## cubic Ta3FeAl2C in Fd-3m
r2SCAN results
Neel temperature: 250 K

## Y2ScPtAu2In3 in Amm2
r2SCAN results
field gradient Vzz (Pt): 18.1 ×10²¹ V/m²
field gradient's asymmetry (Pt): 0.00
field gradient Vzz (Au): 26.5 ×10²¹ V/m²
field gradient's asymmetry (Au): 0.20
quadrupole coupling size (Au): 350 MHz
highest NQR line (Au): 176 MHz

## monoclinic Rb2Sc2UTe6 in C2/m
r²SCAN+rVV10 shifted to the HSE06 gap results
refractive index at 589 nm (perpendicular to the ab plane): 2.47
refractive index at 589 nm (at 30° from a): 2.85
refractive index at 589 nm (at 30° from b): 3.01

## monoclinic TiNb2Te2Se4 in Cm
r²SCAN+rVV10 results
magnetisation: 0.091 T
spin polarisation at Fermi level: -54 %

## rhombohedral CaSc2TiO6 in R3, Mn-for-Sc substitution, site 3a at 0 0 0.22, in the growth that favours it most
r²SCAN with HSE06 band edges results
remark: further charges may be stable
formation energy with Fermi level in mid gap: 0.06 eV

## Hf7ZrO16 in P-1, Hf on Zr's site, in the growth that favours it most
r²SCAN with HSE06 band edges results
remark: further charges may be stable
formation energy with Fermi level at valence band top (charge 0): -0.01 eV

## W2AlB2 in P4/mbm
r2SCAN results
least unscreened plasma energy over polarisations: 3.82 eV

## monoclinic barium magnesium disilicate, La-for-Ba substitution, in the growth that favours it most
r²SCAN with HSE06 band edges results
remark: further charges may be stable
formation energy with Fermi level at valence band top (charge +1): -3.69 eV

## trigonal SiO2(10-10)/orthorhombic TaVO5(100)
r²SCAN+rVV10 results
shortest distance across: 1.61 Å

## trigonal GST, hole-type charge carriers
HSE06 + SOC results
highest power factor over relaxation time (300 K): 21 ×10¹⁰ W/(m K² s)
highest power factor over relaxation time (600 K): 52 ×10¹⁰ W/(m K² s)
highest power factor over relaxation time (900 K): 77 ×10¹⁰ W/(m K² s)

## orthorhombic AuGeSe in Pca2_1
r2SCAN results
field gradient Vzz (Au): -5.34 ×10²¹ V/m²
field gradient's asymmetry (Au): 0.41
quadrupole coupling size (Au): 70.6 MHz
highest NQR line (Au): 36.3 MHz

## SrCuSb in P63/mmc
r²SCAN + SOC results
remark: The undoped crystal's own electrons and holes change the coefficient by 10 μV/K or more up to 10¹⁹ per cm³ at 300 K, up to 10¹⁹ at 600 K and up to 10²⁰ at 900 K, and the second set's often at heavier doping and lower temperature too. Those values hang on the overlap, and on giving electrons and holes the same relaxation time. r2SCAN can close a real gap. HSE06 gives these bands a gap of 0.23 eV
undoped Seebeck coefficient (a, 300 K): 7 μV/K

## hexagonal perovskite Ba3MgSb2O9, Ni-for-Mg substitution
r²SCAN with HSE06 band edges results
unpaired electrons (charge -2): 2

## orthorhombic ZnAlON in Pmc2_1, F-for-O substitution, in equilibrium with the phases into which the crystal would decompose
r²SCAN with HSE06 band edges results
formation energy with Fermi level in mid gap: 0.61 eV

## hexagonal Hf6FeGe2 in P-62m
r²SCAN + SOC results
magnetic anisotropy constant: 1.91 MJ/m³
magnetic anisotropy energy: 2.0 meV per magnetic atom

## tetragonal Ni4IrPd3 in I4/mmm, 193Ir Mössbauer spectrum
r2SCAN results
quadrupole splitting (Ir): 0.77 mm/s
field gradient Vzz (Ir): 5.01 ×10²¹ V/m²
field gradient's asymmetry (Ir): 0.00